* Co1 Ni1 Sb2 Y1 Zr1 in No. 160, temperature: 300: Boltzmann equation in PET-MAD, on a structure that the potential relaxed and DFT didn't proportion of lattice thermal conductivity due to interband phonon tunnelling at 300 K (Boltzmann transport, machine-learned interatomic potential) 1.72 %, 4ph share of the total scattering rate of heat-carrying phonons at 300 K (phonon BTE with an ML potential) 5.2 %, phonon mean free path at 50% cumulative lattice thermal conductivity at 300 K (BTE, machine-learning potential) 27.3 nm, BTE-calculated a-axis lattice thermal conductivity κL at T = 300 K using a machine learning potential (MLP) 9.79 W/m·K, phononic thermal conductivity κph parallel to the crystallographic b axis at 300 K from the BTE with a machine learning potential (MLP) 9.79 W/m·K, c-axis lattice thermal conductivity at 300 K from the Boltzmann transport equation with a machine-learned potential 7.76 W/m·K
* As4 Ba1 Ga4 Ge4 La2 O2 in No. 166, temperature: 300: Boltzmann equation in PET-MAD, on a structure that the potential relaxed and DFT didn't proportion of lattice thermal conductivity due to interband phonon tunnelling at 300 K (Boltzmann transport, machine-learned interatomic potential) 2.40 %, 4ph share of the total scattering rate of heat-carrying phonons at 300 K (phonon BTE with an ML potential) 5.3 %, phonon mean free path at 50% cumulative lattice thermal conductivity at 300 K (BTE, machine-learning potential) 34.7 nm, BTE-calculated a-axis lattice thermal conductivity κL at T = 300 K using a machine learning potential (MLP) 8.84 W/m·K, phononic thermal conductivity κph parallel to the crystallographic b axis at 300 K from the BTE with a machine learning potential (MLP) 8.84 W/m·K, c-axis lattice thermal conductivity at 300 K from the Boltzmann transport equation with a machine-learned potential 4.59 W/m·K
* Ba1 Bi1 Co1 Ni1 Sb2 Zr2 in No. 156, temperature: 300: Boltzmann equation in PET-MAD, on a structure that the potential relaxed and DFT didn't proportion of lattice thermal conductivity due to interband phonon tunnelling at 300 K (Boltzmann transport, machine-learned interatomic potential) 3.00 %, 4ph share of the total scattering rate of heat-carrying phonons at 300 K (phonon BTE with an ML potential) 4.0 %, phonon mean free path at 50% cumulative lattice thermal conductivity at 300 K (BTE, machine-learning potential) 29.1 nm, BTE-calculated a-axis lattice thermal conductivity κL at T = 300 K using a machine learning potential (MLP) 4.07 W/m·K, phononic thermal conductivity κph parallel to the crystallographic b axis at 300 K from the BTE with a machine learning potential (MLP) 4.07 W/m·K, c-axis lattice thermal conductivity at 300 K from the Boltzmann transport equation with a machine-learned potential 2.53 W/m·K
* Ca1 P2 Sn2 in No. 166, temperature: 300: Boltzmann equation in PET-MAD, on a structure that the potential relaxed and DFT didn't proportion of lattice thermal conductivity due to interband phonon tunnelling at 300 K (Boltzmann transport, machine-learned interatomic potential) 2.00 %, 4ph share of the total scattering rate of heat-carrying phonons at 300 K (phonon BTE with an ML potential) 14.0 %, phonon mean free path at 50% cumulative lattice thermal conductivity at 300 K (BTE, machine-learning potential) 24.5 nm, BTE-calculated a-axis lattice thermal conductivity κL at T = 300 K using a machine learning potential (MLP) 6.77 W/m·K, phononic thermal conductivity κph parallel to the crystallographic b axis at 300 K from the BTE with a machine learning potential (MLP) 6.77 W/m·K, c-axis lattice thermal conductivity at 300 K from the Boltzmann transport equation with a machine-learned potential 2.67 W/m·K
* Mg2 O8 Pt3 in No. 166, temperature: 300: Boltzmann equation in PET-MAD, on a structure that the potential relaxed and DFT didn't proportion of lattice thermal conductivity due to interband phonon tunnelling at 300 K (Boltzmann transport, machine-learned interatomic potential) 1.94 %, 4ph share of the total scattering rate of heat-carrying phonons at 300 K (phonon BTE with an ML potential) 4.0 %, phonon mean free path at 50% cumulative lattice thermal conductivity at 300 K (BTE, machine-learning potential) 58.2 nm, BTE-calculated a-axis lattice thermal conductivity κL at T = 300 K using a machine learning potential (MLP) 22.22 W/m·K, phononic thermal conductivity κph parallel to the crystallographic b axis at 300 K from the BTE with a machine learning potential (MLP) 22.22 W/m·K, c-axis lattice thermal conductivity at 300 K from the Boltzmann transport equation with a machine-learned potential 9.86 W/m·K
* Be7SiN6 in Pmm2, temperature: 300: Boltzmann equation in PET-MAD, on a structure that the potential relaxed and DFT didn't proportion of lattice thermal conductivity due to interband phonon tunnelling at 300 K (Boltzmann transport, machine-learned interatomic potential) 1.38 %, 4ph share of the total scattering rate of heat-carrying phonons at 300 K (phonon BTE with an ML potential) 4.4 %, phonon mean free path at 50% cumulative lattice thermal conductivity at 300 K (BTE, machine-learning potential) 47.1 nm, BTE-calculated a-axis lattice thermal conductivity κL at T = 300 K using a machine learning potential (MLP) 61.76 W/m·K, phononic thermal conductivity κph parallel to the crystallographic b axis at 300 K from the BTE with a machine learning potential (MLP) 33.87 W/m·K, c-axis lattice thermal conductivity at 300 K from the Boltzmann transport equation with a machine-learned potential 28.57 W/m·K
* K1 Mg4 S2 Se4 Y1 in No. 164, temperature: 300: Boltzmann equation in PET-MAD, on a structure that the potential relaxed and DFT didn't proportion of lattice thermal conductivity due to interband phonon tunnelling at 300 K (Boltzmann transport, machine-learned interatomic potential) 2.00 %, 4ph share of the total scattering rate of heat-carrying phonons at 300 K (phonon BTE with an ML potential) 12.0 %, phonon mean free path at 50% cumulative lattice thermal conductivity at 300 K (BTE, machine-learning potential) 31.0 nm, BTE-calculated a-axis lattice thermal conductivity κL at T = 300 K using a machine learning potential (MLP) 9.55 W/m·K, phononic thermal conductivity κph parallel to the crystallographic b axis at 300 K from the BTE with a machine learning potential (MLP) 9.55 W/m·K, c-axis lattice thermal conductivity at 300 K from the Boltzmann transport equation with a machine-learned potential 2.01 W/m·K
* Ge1 Sn2 in No. 96, temperature: 300: Boltzmann equation in PET-MAD, on a structure that the potential relaxed and DFT didn't proportion of lattice thermal conductivity due to interband phonon tunnelling at 300 K (Boltzmann transport, machine-learned interatomic potential) 1.19 %, 4ph share of the total scattering rate of heat-carrying phonons at 300 K (phonon BTE with an ML potential) 9.7 %, phonon mean free path at 50% cumulative lattice thermal conductivity at 300 K (BTE, machine-learning potential) 219.6 nm, BTE-calculated a-axis lattice thermal conductivity κL at T = 300 K using a machine learning potential (MLP) 5.92 W/m·K, phononic thermal conductivity κph parallel to the crystallographic b axis at 300 K from the BTE with a machine learning potential (MLP) 5.92 W/m·K, c-axis lattice thermal conductivity at 300 K from the Boltzmann transport equation with a machine-learned potential 4.00 W/m·K
* LHO in No. 227, temperature: 300: Boltzmann equation in PET-OMat, on a structure that the potential relaxed and DFT didn't proportion of lattice thermal conductivity due to interband phonon tunnelling at 300 K (Boltzmann transport, machine-learned interatomic potential) 30.00 %, 4ph share of the total scattering rate of heat-carrying phonons at 300 K (phonon BTE with an ML potential) 15.0 %, phonon mean free path at 50% cumulative lattice thermal conductivity at 300 K (BTE, machine-learning potential) 12.3 nm, BTE-calculated a-axis lattice thermal conductivity κL at T = 300 K using a machine learning potential (MLP) 2.06 W/m·K, phononic thermal conductivity κph parallel to the crystallographic b axis at 300 K from the BTE with a machine learning potential (MLP) 2.06 W/m·K, c-axis lattice thermal conductivity at 300 K from the Boltzmann transport equation with a machine-learned potential 2.06 W/m·K
* In4Ga3N7 in P31, temperature: 300: Boltzmann equation in PET-MAD, on a structure that the potential relaxed and DFT didn't proportion of lattice thermal conductivity due to interband phonon tunnelling at 300 K (Boltzmann transport, machine-learned interatomic potential) 2.21 %, 4ph share of the total scattering rate of heat-carrying phonons at 300 K (phonon BTE with an ML potential) 3.1 %, phonon mean free path at 50% cumulative lattice thermal conductivity at 300 K (BTE, machine-learning potential) 256.0 nm, BTE-calculated a-axis lattice thermal conductivity κL at T = 300 K using a machine learning potential (MLP) 22.95 W/m·K, phononic thermal conductivity κph parallel to the crystallographic b axis at 300 K from the BTE with a machine learning potential (MLP) 22.95 W/m·K, c-axis lattice thermal conductivity at 300 K from the Boltzmann transport equation with a machine-learned potential 32.07 W/m·K
* Mg1 Nb2 O4 in No. 58, temperature: 300: Boltzmann equation in PET-MAD, on a structure that the potential relaxed and DFT didn't proportion of lattice thermal conductivity due to interband phonon tunnelling at 300 K (Boltzmann transport, machine-learned interatomic potential) 0.66 %, 4ph share of the total scattering rate of heat-carrying phonons at 300 K (phonon BTE with an ML potential) 2.9 %, phonon mean free path at 50% cumulative lattice thermal conductivity at 300 K (BTE, machine-learning potential) 41.3 nm, BTE-calculated a-axis lattice thermal conductivity κL at T = 300 K using a machine learning potential (MLP) 31.85 W/m·K, phononic thermal conductivity κph parallel to the crystallographic b axis at 300 K from the BTE with a machine learning potential (MLP) 9.00 W/m·K, c-axis lattice thermal conductivity at 300 K from the Boltzmann transport equation with a machine-learned potential 41.90 W/m·K
* kyanite (Al2SiO5), temperature: 300: Boltzmann equation in PET-MAD, on a structure that the potential relaxed and DFT didn't proportion of lattice thermal conductivity due to interband phonon tunnelling at 300 K (Boltzmann transport, machine-learned interatomic potential) 3.93 %, 4ph share of the total scattering rate of heat-carrying phonons at 300 K (phonon BTE with an ML potential) 2.2 %, phonon mean free path at 50% cumulative lattice thermal conductivity at 300 K (BTE, machine-learning potential) 61.4 nm, BTE-calculated a-axis lattice thermal conductivity κL at T = 300 K using a machine learning potential (MLP) 19.94 W/m·K, phononic thermal conductivity κph parallel to the crystallographic b axis at 300 K from the BTE with a machine learning potential (MLP) 22.01 W/m·K, c-axis lattice thermal conductivity at 300 K from the Boltzmann transport equation with a machine-learned potential 22.02 W/m·K [observed: thermal conductivity = 14.2 W/(m K) (kyanite, polycrystal, 298 K), thermal conductivity = 14.16 W/(m K) (kyanite, 293 K)]
* B1 C5 K1 in No. 38, temperature: 300: Boltzmann equation in PET-MAD, on a structure that the potential relaxed and DFT didn't proportion of lattice thermal conductivity due to interband phonon tunnelling at 300 K (Boltzmann transport, machine-learned interatomic potential) 0.91 %, 4ph share of the total scattering rate of heat-carrying phonons at 300 K (phonon BTE with an ML potential) 6.7 %, phonon mean free path at 50% cumulative lattice thermal conductivity at 300 K (BTE, machine-learning potential) 45.0 nm, BTE-calculated a-axis lattice thermal conductivity κL at T = 300 K using a machine learning potential (MLP) 6.32 W/m·K, phononic thermal conductivity κph parallel to the crystallographic b axis at 300 K from the BTE with a machine learning potential (MLP) 95.24 W/m·K, c-axis lattice thermal conductivity at 300 K from the Boltzmann transport equation with a machine-learned potential 102.73 W/m·K
* As1 Li1 O5 Pt1 in No. 2, temperature: 300: Boltzmann equation in PET-MAD, on a structure that the potential relaxed and DFT didn't proportion of lattice thermal conductivity due to interband phonon tunnelling at 300 K (Boltzmann transport, machine-learned interatomic potential) 1.03 %, 4ph share of the total scattering rate of heat-carrying phonons at 300 K (phonon BTE with an ML potential) 3.4 %, phonon mean free path at 50% cumulative lattice thermal conductivity at 300 K (BTE, machine-learning potential) 96.4 nm, BTE-calculated a-axis lattice thermal conductivity κL at T = 300 K using a machine learning potential (MLP) 44.18 W/m·K, phononic thermal conductivity κph parallel to the crystallographic b axis at 300 K from the BTE with a machine learning potential (MLP) 29.40 W/m·K, c-axis lattice thermal conductivity at 300 K from the Boltzmann transport equation with a machine-learned potential 20.55 W/m·K
* Cu2 Li1 Se4 V1 in No. 111, temperature: 300: Boltzmann equation in PET-MAD, on a structure that the potential relaxed and DFT didn't proportion of lattice thermal conductivity due to interband phonon tunnelling at 300 K (Boltzmann transport, machine-learned interatomic potential) 1.07 %, 4ph share of the total scattering rate of heat-carrying phonons at 300 K (phonon BTE with an ML potential) 18.4 %, phonon mean free path at 50% cumulative lattice thermal conductivity at 300 K (BTE, machine-learning potential) 65.7 nm, BTE-calculated a-axis lattice thermal conductivity κL at T = 300 K using a machine learning potential (MLP) 7.07 W/m·K, phononic thermal conductivity κph parallel to the crystallographic b axis at 300 K from the BTE with a machine learning potential (MLP) 7.07 W/m·K, c-axis lattice thermal conductivity at 300 K from the Boltzmann transport equation with a machine-learned potential 2.16 W/m·K
* Mg4VO5 in C2/m, temperature: 300: Boltzmann equation in PET-OMat, on a structure that the potential relaxed and DFT didn't proportion of lattice thermal conductivity due to interband phonon tunnelling at 300 K (Boltzmann transport, machine-learned interatomic potential) 3.21 %, 4ph share of the total scattering rate of heat-carrying phonons at 300 K (phonon BTE with an ML potential) 8.9 %, phonon mean free path at 50% cumulative lattice thermal conductivity at 300 K (BTE, machine-learning potential) 27.3 nm, BTE-calculated a-axis lattice thermal conductivity κL at T = 300 K using a machine learning potential (MLP) 20.06 W/m·K, phononic thermal conductivity κph parallel to the crystallographic b axis at 300 K from the BTE with a machine learning potential (MLP) 23.71 W/m·K, c-axis lattice thermal conductivity at 300 K from the Boltzmann transport equation with a machine-learned potential 17.72 W/m·K
* CuZn2GaTe4 in I-42m, temperature: 300: Boltzmann equation in PET-MAD, on a structure that the potential relaxed and DFT didn't proportion of lattice thermal conductivity due to interband phonon tunnelling at 300 K (Boltzmann transport, machine-learned interatomic potential) 0.76 %, 4ph share of the total scattering rate of heat-carrying phonons at 300 K (phonon BTE with an ML potential) 16.1 %, phonon mean free path at 50% cumulative lattice thermal conductivity at 300 K (BTE, machine-learning potential) 186.6 nm, BTE-calculated a-axis lattice thermal conductivity κL at T = 300 K using a machine learning potential (MLP) 12.85 W/m·K, phononic thermal conductivity κph parallel to the crystallographic b axis at 300 K from the BTE with a machine learning potential (MLP) 12.85 W/m·K, c-axis lattice thermal conductivity at 300 K from the Boltzmann transport equation with a machine-learned potential 12.99 W/m·K
* Cu1 Ge1 O4 Pb1 Tl1 in No. 14, temperature: 300: Boltzmann equation in PET-MAD, on a structure that the potential relaxed and DFT didn't proportion of lattice thermal conductivity due to interband phonon tunnelling at 300 K (Boltzmann transport, machine-learned interatomic potential) 44.15 %, 4ph share of the total scattering rate of heat-carrying phonons at 300 K (phonon BTE with an ML potential) 19.6 %, phonon mean free path at 50% cumulative lattice thermal conductivity at 300 K (BTE, machine-learning potential) 3.7 nm, BTE-calculated a-axis lattice thermal conductivity κL at T = 300 K using a machine learning potential (MLP) 0.53 W/m·K, phononic thermal conductivity κph parallel to the crystallographic b axis at 300 K from the BTE with a machine learning potential (MLP) 0.42 W/m·K, c-axis lattice thermal conductivity at 300 K from the Boltzmann transport equation with a machine-learned potential 0.38 W/m·K
* CsYO2 in P63/mmc, temperature: 300: Boltzmann equation in PET-MAD, on a structure that the potential relaxed and DFT didn't proportion of lattice thermal conductivity due to interband phonon tunnelling at 300 K (Boltzmann transport, machine-learned interatomic potential) 2.39 %, 4ph share of the total scattering rate of heat-carrying phonons at 300 K (phonon BTE with an ML potential) 12.1 %, phonon mean free path at 50% cumulative lattice thermal conductivity at 300 K (BTE, machine-learning potential) 21.3 nm, BTE-calculated a-axis lattice thermal conductivity κL at T = 300 K using a machine learning potential (MLP) 9.36 W/m·K, phononic thermal conductivity κph parallel to the crystallographic b axis at 300 K from the BTE with a machine learning potential (MLP) 9.36 W/m·K, c-axis lattice thermal conductivity at 300 K from the Boltzmann transport equation with a machine-learned potential 5.08 W/m·K
* K2SrBeI4Br2 in Cmc21, temperature: 300: Boltzmann equation in PET-MAD, on a structure that the potential relaxed and DFT didn't proportion of lattice thermal conductivity due to interband phonon tunnelling at 300 K (Boltzmann transport, machine-learned interatomic potential) 34.14 %, 4ph share of the total scattering rate of heat-carrying phonons at 300 K (phonon BTE with an ML potential) 12.0 %, phonon mean free path at 50% cumulative lattice thermal conductivity at 300 K (BTE, machine-learning potential) 9.6 nm, BTE-calculated a-axis lattice thermal conductivity κL at T = 300 K using a machine learning potential (MLP) 0.27 W/m·K, phononic thermal conductivity κph parallel to the crystallographic b axis at 300 K from the BTE with a machine learning potential (MLP) 0.29 W/m·K, c-axis lattice thermal conductivity at 300 K from the Boltzmann transport equation with a machine-learned potential 0.41 W/m·K
* Ga1 Sb1 Te1 Zn1 in No. 160, temperature: 300: Boltzmann equation in PET-MAD, on a structure that the potential relaxed and DFT didn't proportion of lattice thermal conductivity due to interband phonon tunnelling at 300 K (Boltzmann transport, machine-learned interatomic potential) 0.61 %, 4ph share of the total scattering rate of heat-carrying phonons at 300 K (phonon BTE with an ML potential) 13.7 %, phonon mean free path at 50% cumulative lattice thermal conductivity at 300 K (BTE, machine-learning potential) 203.0 nm, BTE-calculated a-axis lattice thermal conductivity κL at T = 300 K using a machine learning potential (MLP) 18.28 W/m·K, phononic thermal conductivity κph parallel to the crystallographic b axis at 300 K from the BTE with a machine learning potential (MLP) 18.28 W/m·K, c-axis lattice thermal conductivity at 300 K from the Boltzmann transport equation with a machine-learned potential 18.59 W/m·K
* La2 O4 in No. 12, temperature: 300: Boltzmann equation in PET-MAD, on a structure that the potential relaxed and DFT didn't proportion of lattice thermal conductivity due to interband phonon tunnelling at 300 K (Boltzmann transport, machine-learned interatomic potential) 2.18 %, 4ph share of the total scattering rate of heat-carrying phonons at 300 K (phonon BTE with an ML potential) 5.4 %, phonon mean free path at 50% cumulative lattice thermal conductivity at 300 K (BTE, machine-learning potential) 30.3 nm, BTE-calculated a-axis lattice thermal conductivity κL at T = 300 K using a machine learning potential (MLP) 9.89 W/m·K, phononic thermal conductivity κph parallel to the crystallographic b axis at 300 K from the BTE with a machine learning potential (MLP) 9.81 W/m·K, c-axis lattice thermal conductivity at 300 K from the Boltzmann transport equation with a machine-learned potential 6.61 W/m·K
* La1 O6 Sb1 Si1 in No. 188, temperature: 300: Boltzmann equation in PET-MAD, on a structure that the potential relaxed and DFT didn't proportion of lattice thermal conductivity due to interband phonon tunnelling at 300 K (Boltzmann transport, machine-learned interatomic potential) 2.61 %, 4ph share of the total scattering rate of heat-carrying phonons at 300 K (phonon BTE with an ML potential) 2.8 %, phonon mean free path at 50% cumulative lattice thermal conductivity at 300 K (BTE, machine-learning potential) 40.8 nm, BTE-calculated a-axis lattice thermal conductivity κL at T = 300 K using a machine learning potential (MLP) 11.43 W/m·K, phononic thermal conductivity κph parallel to the crystallographic b axis at 300 K from the BTE with a machine learning potential (MLP) 11.43 W/m·K, c-axis lattice thermal conductivity at 300 K from the Boltzmann transport equation with a machine-learned potential 10.90 W/m·K
* C4 Ga1 N1 Si4 in No. 160, temperature: 300: Boltzmann equation in PET-MAD, on a structure that the potential relaxed and DFT didn't proportion of lattice thermal conductivity due to interband phonon tunnelling at 300 K (Boltzmann transport, machine-learned interatomic potential) 0.00 %, 4ph share of the total scattering rate of heat-carrying phonons at 300 K (phonon BTE with an ML potential) 2.0 %, phonon mean free path at 50% cumulative lattice thermal conductivity at 300 K (BTE, machine-learning potential) 307.4 nm, BTE-calculated a-axis lattice thermal conductivity κL at T = 300 K using a machine learning potential (MLP) 199.40 W/m·K, phononic thermal conductivity κph parallel to the crystallographic b axis at 300 K from the BTE with a machine learning potential (MLP) 199.40 W/m·K, c-axis lattice thermal conductivity at 300 K from the Boltzmann transport equation with a machine-learned potential 76.47 W/m·K
* Ag1 In3 Te5 in No. 146, temperature: 300: Boltzmann equation in PET-MAD, on a structure that the potential relaxed and DFT didn't proportion of lattice thermal conductivity due to interband phonon tunnelling at 300 K (Boltzmann transport, machine-learned interatomic potential) 26.37 %, 4ph share of the total scattering rate of heat-carrying phonons at 300 K (phonon BTE with an ML potential) 15.0 %, phonon mean free path at 50% cumulative lattice thermal conductivity at 300 K (BTE, machine-learning potential) 38.7 nm, BTE-calculated a-axis lattice thermal conductivity κL at T = 300 K using a machine learning potential (MLP) 0.30 W/m·K, phononic thermal conductivity κph parallel to the crystallographic b axis at 300 K from the BTE with a machine learning potential (MLP) 0.30 W/m·K, c-axis lattice thermal conductivity at 300 K from the Boltzmann transport equation with a machine-learned potential 0.39 W/m·K
* As3 Ca1 Co1 Fe1 Ti1 W1 in No. 156, temperature: 300: Boltzmann equation in PET-MAD, on a structure that the potential relaxed and DFT didn't proportion of lattice thermal conductivity due to interband phonon tunnelling at 300 K (Boltzmann transport, machine-learned interatomic potential) 1.14 %, 4ph share of the total scattering rate of heat-carrying phonons at 300 K (phonon BTE with an ML potential) 3.0 %, phonon mean free path at 50% cumulative lattice thermal conductivity at 300 K (BTE, machine-learning potential) 36.0 nm, BTE-calculated a-axis lattice thermal conductivity κL at T = 300 K using a machine learning potential (MLP) 11.78 W/m·K, phononic thermal conductivity κph parallel to the crystallographic b axis at 300 K from the BTE with a machine learning potential (MLP) 11.78 W/m·K, c-axis lattice thermal conductivity at 300 K from the Boltzmann transport equation with a machine-learned potential 3.99 W/m·K
* Ni4AsPO8F2 in P21/c, temperature: 300: Boltzmann equation in PET-OMat, on a structure that the potential relaxed and DFT didn't proportion of lattice thermal conductivity due to interband phonon tunnelling at 300 K (Boltzmann transport, machine-learned interatomic potential) 20.71 %, 4ph share of the total scattering rate of heat-carrying phonons at 300 K (phonon BTE with an ML potential) 5.4 %, phonon mean free path at 50% cumulative lattice thermal conductivity at 300 K (BTE, machine-learning potential) 28.0 nm, BTE-calculated a-axis lattice thermal conductivity κL at T = 300 K using a machine learning potential (MLP) 2.68 W/m·K, phononic thermal conductivity κph parallel to the crystallographic b axis at 300 K from the BTE with a machine learning potential (MLP) 3.28 W/m·K, c-axis lattice thermal conductivity at 300 K from the Boltzmann transport equation with a machine-learned potential 2.82 W/m·K
* barium magnesium tungstate in No. 225, temperature: 300: Boltzmann equation in PET-MAD, on a structure that the potential relaxed and DFT didn't proportion of lattice thermal conductivity due to interband phonon tunnelling at 300 K (Boltzmann transport, machine-learned interatomic potential) 4.00 %, 4ph share of the total scattering rate of heat-carrying phonons at 300 K (phonon BTE with an ML potential) 5.0 %, phonon mean free path at 50% cumulative lattice thermal conductivity at 300 K (BTE, machine-learning potential) 37.1 nm, BTE-calculated a-axis lattice thermal conductivity κL at T = 300 K using a machine learning potential (MLP) 8.37 W/m·K, phononic thermal conductivity κph parallel to the crystallographic b axis at 300 K from the BTE with a machine learning potential (MLP) 8.37 W/m·K, c-axis lattice thermal conductivity at 300 K from the Boltzmann transport equation with a machine-learned potential 8.37 W/m·K
* Ge1 Ir1 P1 in No. 31, temperature: 300: Boltzmann equation in PET-MAD, on a structure that the potential relaxed and DFT didn't proportion of lattice thermal conductivity due to interband phonon tunnelling at 300 K (Boltzmann transport, machine-learned interatomic potential) 0.13 %, 4ph share of the total scattering rate of heat-carrying phonons at 300 K (phonon BTE with an ML potential) 3.7 %, phonon mean free path at 50% cumulative lattice thermal conductivity at 300 K (BTE, machine-learning potential) 84.0 nm, BTE-calculated a-axis lattice thermal conductivity κL at T = 300 K using a machine learning potential (MLP) 20.62 W/m·K, phononic thermal conductivity κph parallel to the crystallographic b axis at 300 K from the BTE with a machine learning potential (MLP) 22.50 W/m·K, c-axis lattice thermal conductivity at 300 K from the Boltzmann transport equation with a machine-learned potential 26.36 W/m·K
* LiIn2PTe2 in I-4m2, temperature: 300: Boltzmann equation in PET-MAD, on a structure that the potential relaxed and DFT didn't proportion of lattice thermal conductivity due to interband phonon tunnelling at 300 K (Boltzmann transport, machine-learned interatomic potential) 0.66 %, 4ph share of the total scattering rate of heat-carrying phonons at 300 K (phonon BTE with an ML potential) 21.1 %, phonon mean free path at 50% cumulative lattice thermal conductivity at 300 K (BTE, machine-learning potential) 101.2 nm, BTE-calculated a-axis lattice thermal conductivity κL at T = 300 K using a machine learning potential (MLP) 10.83 W/m·K, phononic thermal conductivity κph parallel to the crystallographic b axis at 300 K from the BTE with a machine learning potential (MLP) 10.83 W/m·K, c-axis lattice thermal conductivity at 300 K from the Boltzmann transport equation with a machine-learned potential 3.75 W/m·K
* Al1 As4 Cu1 Si4 in No. 82, temperature: 300: Boltzmann equation in PET-MAD, on a structure that the potential relaxed and DFT didn't proportion of lattice thermal conductivity due to interband phonon tunnelling at 300 K (Boltzmann transport, machine-learned interatomic potential) 0.51 %, 4ph share of the total scattering rate of heat-carrying phonons at 300 K (phonon BTE with an ML potential) 8.9 %, phonon mean free path at 50% cumulative lattice thermal conductivity at 300 K (BTE, machine-learning potential) 357.0 nm, BTE-calculated a-axis lattice thermal conductivity κL at T = 300 K using a machine learning potential (MLP) 19.63 W/m·K, phononic thermal conductivity κph parallel to the crystallographic b axis at 300 K from the BTE with a machine learning potential (MLP) 19.63 W/m·K, c-axis lattice thermal conductivity at 300 K from the Boltzmann transport equation with a machine-learned potential 18.45 W/m·K
* Mg3 O12 Sr1 Tl1 V3 in No. 15, temperature: 300: Boltzmann equation in PET-MAD, on a structure that the potential relaxed and DFT didn't proportion of lattice thermal conductivity due to interband phonon tunnelling at 300 K (Boltzmann transport, machine-learned interatomic potential) 38.86 %, 4ph share of the total scattering rate of heat-carrying phonons at 300 K (phonon BTE with an ML potential) 6.0 %, phonon mean free path at 50% cumulative lattice thermal conductivity at 300 K (BTE, machine-learning potential) 4.3 nm, BTE-calculated a-axis lattice thermal conductivity κL at T = 300 K using a machine learning potential (MLP) 1.49 W/m·K, phononic thermal conductivity κph parallel to the crystallographic b axis at 300 K from the BTE with a machine learning potential (MLP) 1.23 W/m·K, c-axis lattice thermal conductivity at 300 K from the Boltzmann transport equation with a machine-learned potential 1.95 W/m·K